4H-SiC (space group P63mc), B on Si's site next to interstitial O, 4H polytype, charge 0, spin 1/2, on the hexagonal site of Si, about C1 symmetry, nucleus: C with 4 Si at 1.87 to 1.89 Å, 2.83 Å from the atom with the most spin, mean of 2 alike / PBEsol on HSE06 geometries / ¹³C Fermi contact term a 23.6 MHz / dipolar ¹³C hyperfine coupling constant T (A∥ = a<sub>iso</sub> + 2T) 4.95 MHz / ∫(ρ↑ − ρ↓) dV over the atom's Voronoi cell 0.049 electrons
C (space group Fd-3m, no. 227), Cu<sub>C</sub> center, charge -1, spin 1, about C2v symmetry, nucleus: C with 4 C at 1.53 to 1.55 Å, 3.97 Å from the atom with the most spin, mean of 4 alike / PBEsol on HSE06 geometries / ¹³C Fermi contact term a 11.8 MHz / dipolar ¹³C hyperfine coupling constant T (A∥ = a<sub>iso</sub> + 2T) 1.75 MHz / ∫(ρ↑ − ρ↓) dV over the atom's Voronoi cell 0.026 electrons
wurtzite AlN, C<sub>i</sub> center, charge 0, spin 1, about Cs symmetry, nucleus: C with 1 N at 1.31 Å and 3 Al at 1.91 to 2.27 Å, part of the defect and with the most spin / r2SCAN on HSE06 geometries (remark: the ground state is unsure; in a test radical the isotropic part was over 25% off the all-electron value) / ¹³C Fermi contact term a 35.3 MHz / dipolar ¹³C hyperfine coupling constant T (A∥ = a<sub>iso</sub> + 2T) -21.3 MHz
diamond cubic Si (space group Fd-3m), C on Si's site next to a vacancy of Si, charge +1, spin 1/2, about C3v symmetry, nucleus: C with 3 Si at 1.91 Å, part of the defect and with the most spin / PBEsol on HSE06 geometries (remark: sensitive to the k-mesh) / ¹³C Fermi contact term a 30.7 MHz / dipolar ¹³C hyperfine coupling constant T (A∥ = a<sub>iso</sub> + 2T) 26.7 MHz / ∫(ρ↑ − ρ↓) dV over the atom's Voronoi cell 0.309 electrons
beta-Si<sub>3</sub>N<sub>4</sub>, C<sub>Si</sub>-C<sub>N</sub> associate, charge 0, spin 1/2, on the N site with 3 Si at a mean 1.73 Å, about Cs symmetry, nucleus: C with 3 N at 1.53 to 1.54 Å and 1 C at 1.55 Å, part of the defect, 1.55 Å from the atom with the most spin / HSE06 / ¹³C Fermi contact term a -32.4 MHz / dipolar ¹³C hyperfine coupling constant T (A∥ = a<sub>iso</sub> + 2T) 0.52 MHz / ∫(ρ↑ − ρ↓) dV over the atom's Voronoi cell -0.007 electrons / s-orbital spin population in the atom's PAW sphere -0.005 electrons / site-projected net spin of p character (PAW sphere) -0.019 electrons
monoclinic HfO2 (space group P21/c), C on O's site next to a vacancy of O, charge +1, spin 1/2, on the O site with 4 Hf at a mean 2.20 Å and the O site with 3 Hf at a mean 2.08 Å, about C1 symmetry, nucleus: C with 4 Hf at 2.12 to 2.37 Å, part of the defect and with the most spin / HSE06 (remark: this charge is never the stable one) / ¹³C Fermi contact term a 29.4 MHz / dipolar ¹³C hyperfine coupling constant T (A∥ = a<sub>iso</sub> + 2T) 58.3 MHz / ∫(ρ↑ − ρ↓) dV over the atom's Voronoi cell 0.689 electrons / s-orbital spin population in the atom's PAW sphere 0.016 electrons / site-projected net spin of p character (PAW sphere) 0.339 electrons